- AlP (Pm-3n): HSE heat of formation -0.55 eV per atom; vs expt.: AlP (F-43m): formation enthalpy = -166.5 kJ/mol (single crystal, 298 K)